Task: estimate the r2SCAN result for CaRh4Sb2 [P4_2/mnm].
Answer: states at the Fermi level per eV per atom of its element (Ca 3d) 0.20, states at the Fermi level per eV per atom of its element (Rh 4d) 0.79, states at the Fermi level per eV per atom of its element (Sb 5s) 0.052 and states at the Fermi level per eV per atom of its element (Sb 5p) 0.23

Task: estimate the r2SCAN result for LiCrAsO [Pmma].
Answer: states at the Fermi level per eV per atom of its element (Cr 3d) 0.23, states at the Fermi level per eV per atom of its element (As 4s) 0.003, states at the Fermi level per eV per atom of its element (As 4p) 0.079 and states at the Fermi level per eV per atom of its element (O 2p) 0.073

Task: estimate the r2SCAN result for Al2CoRu [Fm-3m] (remark: metallic, and in good metals electrons carry most of the heat).
Answer: electronic thermal conductivity by Wiedemann Franz at 300 K 220 W/(m K), bulk over shear modulus 1.44, longitudinal sound speed 7.03 km/s, transverse sound speed 4.22 km/s, mean sound speed 4.67 km/s, Debye temperature 600 K and minimum lattice thermal conductivity 1.6 W/(m K)

Task: estimate the r2SCAN result for IrScTi [P-62m].
Answer: nearest neighbours (Ti–Ir) 2.50 Å and nearest neighbours (Sc–Ir) 2.78 Å